compound  symmetry  system  theory  remark  result
amorphous Ga2O3  -  O atom (bonded to 3 Ga at 1.87 to 1.92 Å), defect-free, quenched sample 7  r²SCAN  such values missed their lab check; a learned potential made the glass  quadrupole coupling C_Q of ¹⁷O 5.73 MHz; field-gradient asymmetry η 0.46
monoclinic YAl3N4  Cm  Pb on the Y site (Pb_Y), an ordered alloy, in the growth that favours it most, with chemical potentials relative to the elements of 0 eV for Pb and -2.89 eV for Y  r²SCAN with HSE06 band edges  the host itself is unstable; the chemical potentials are unsure; not checked against measurements  formation energy with Fermi level at valence band top (charge +1) -0.42 eV; formation energy with Fermi level in mid gap 1.44 eV
reaction Ir(acac)(CO)2* → Ir(CH3C(O)CHC(CH2)O)(CO)2* + H* on Ir(100)  -  acac: acetylacetonate  optB88-vdW//rev-vdW-DF2  the same calculation in rev-vdW-DF2 missed its lab check; it probably has a faster way to split  activation barrier from the adsorbed reactant 0.68 eV; energy of the transition state relative to the gas-phase reactant -2.69 eV
free-standing ZrO2 slab (parent phase: tetragonal P42/nmc, orientation: (110), cation layers: 6)  -  indexed on a 3.6 × 3.6 × 5.2 Å cell, with 1 HCl taken up on each face per 26 Å² cell  r²SCAN+rVV10  not checked against measurements; it may have no barrier to the lower form; only metastable  surface stress along the cell's 5.08 Å edge (positive if tensile) -3.46 N/m; surface stress perpendicular to the cell's 5.08 Å edge (positive if tensile) -2.24 N/m; magnitude of the shear surface stress along the cell's 5.08 Å edge 0.02 N/m
α-cristobalite SiO2(101) with 4.9 single silanols per nm²  -  band of the Si-O stretch of OH bonded to Si (2 modes per cell) at the reacting site before the step Mg-O-H* + Hf(NMe2)4 → Mg-O-Hf(NMe2)3* + HNMe2 (earlier: MgCp2 binds at O-H and loses Cp as CpH, then H2O replaces the grafted group's Cp with OH, releasing CpH), 1.6 nm² cell  rev-vdW-DF2  other bonds also changed, which the equation doesn't show  mean length of the stretching bonds 1.653 Å
atomic O adsorbed on Mo(321) precovered with 2.4 (Cp) per nm²  -  1.67 nm² cell  r²SCAN+rVV10//rev-vdW-DF2  the same calculation in rev-vdW-DF2 missed its lab check on clean surfaces; the layer has a lower arrangement that the search missed; the clean surface's cell may differ in width  change in adsorption energy from the clean surface (positive if weaker) 0.11 eV
HfO2  Pca21  Y on Hf's site, charge +1, spin 1, about C1 symmetry  r²SCAN on HSE06 geometries  a lower, rearranged state exists; the defect's images may have set the spin's place; the electron may be partly the host's own  net spin on all the Hf atoms -0.08 electrons; net spin on all the O atoms 2.07 electrons; net spin on all the Y atoms 0.00 electrons
α-Al2O3  R-3c  Mg on the Al site neighboring Mg on the Al site (Mg_Al–Mg_Al), charge 0, spin 1, about Ci symmetry, nucleus: O with 3 Al at 1.82 to 1.94 Å and 1 Mg at 1.94 Å, 2.86 Å from the atom with the most spin, mean of 2 alike  r²SCAN on HSE06 geometries  in a test radical the isotropic part was over 25% off the all-electron value  isotropic ¹⁷O hyperfine coupling a -1.89 MHz; axial ¹⁷O hyperfine coupling b (A∥ = a + 2b) -3.12 MHz
the aqueous cleavage of the Zr-O bond of Zr(OH)3-OZr(OH)3 (a cluster model of ZrO2) by HF2⁻  -  no further explicit waters, etchant at 1 mol/L, a path on which the metal first binds the new group  LC-ωPBE-D3(BJ)/SMD//B3LYP-D4  this method missed its lab check; the metal has fewer neighbors than in many solids, so may react far more easily than its film; the metal may hold too few waters; with so few waters the barrier may be far off; ωB97M-V's barriers on metals are below measured ones; forms with a further bridge, which can be much lower, were left out  Gibbs energy barrier at 25 °C (largest rise from the reactants or any minimum reached first) 66.2 kJ/mol; log10 of the Eyring rate per bond in s⁻¹ (25 °C, 1 mol/L of etchant) 1.2
a-InGaZnO (In:Ga:Zn = 1:3:6)  -  Zn atom (bonded to 4 O at 1.93 to 2.00 Å), defect-free, quenched sample 5  HSE06 on r²SCAN geometries  such values missed their lab check; a learned potential made the glass  quadrupole coupling C_Q of ⁶⁷Zn 20.4 MHz
interstitial B at the coincidence interface of B20 CoSi(001) with Ru(0001)  -  one solute atom per 0.96 nm², matched at 5:15 surface cells, rotated by 11.6°, Ru strained by 2.5% and -1.4%  PBEsol  not checked against measurements; an idealized interface, with no sites tried inside the Ru; the interface was relaxed in a higher electronic state  segregation energy from an interstitial site in bulk CoSi (negative if bound) (most stable site) -2.80 eV
interstitial H in amorphous In-Hf oxide (In:Hf = 5:1)  -  mean over sites, Fermi level at the conduction band minimum, against ½H2  DD-PBE0  a learned potential made the glass; not checked against measurements; some of its traps are shallow in r2SCAN, and may ionise in a larger cell  formation energy (charge -1) 0.36 eV
a-InGaO (In:Ga = 3:1)  -  O atom (bonded to 3 In and 1 Ga; 3.62 Å from the defect) at interstitial H (charge -1; as a hydroxyl; nearest metals In at 2.5 Å, In at 2.5 Å, In at 2.6 Å, In at 2.8 Å and In at 3.2 Å)  HSE06 on r²SCAN geometries  such values missed their lab check; a learned potential made the glass; metals trap two of the electrons, and in HSE06 such forms are almost never as stable as charge +1; includes a lasting rearrangement of the glass; the sign means little, as η is near 1  quadrupole coupling C_Q of ¹⁷O 2.39 MHz
reaction Rh(EtCp)(chd)(g) + 14 H2O(g) → Rh(s) + C6H6(g) + 7 CO2(g) + 39/2 H2(g)  -  chd: 1,3-cyclohexadiene  ωB97M(2) with measured sublimation enthalpies  the same calculation in ωB97M-V missed its lab check  reaction enthalpy at 298 K 5.74 eV
w-AlN  -  Li on the Al site neighboring Si on the Al site (Li_Al–Si_Al), charge 0, spin 1/2, about C1 symmetry, nucleus: N with 4 Al at 1.89 to 1.91 Å, 2.89 Å from the atom with the most spin  DD-PBE0 on HSE06 geometries  -  isotropic ¹⁴N hyperfine coupling a 3.37 MHz; axial ¹⁴N hyperfine coupling b (A∥ = a + 2b) 2.44 MHz; quadrupole coupling eQVzz/h of ¹⁴N 0.21 MHz; net spin on the atom (in its Voronoi cell) 0.042 electrons
amorphous In-Ga oxide (In:Ga = 1:1)  -  In atom (with a share of the trapped electrons; neighbours O at 2.08, 2.10, 2.15 and 2.20 Å; nearest metal In at 2.77 Å; 2.77 Å from the defect) at interstitial H (charge -1; as a hydroxyl; nearest metals Ga at 2.5 Å, In at 2.5 Å, In at 2.7 Å, In at 2.7 Å and In at 2.8 Å)  r²SCAN  a learned potential made the glass; it may ionize in a larger cell; metals trap two of the electrons, and in HSE06 such forms are almost never as stable as charge +1; includes a lasting rearrangement of the glass  gain of s electrons in the atom's sphere (relative to the same atom without the defect) 0.09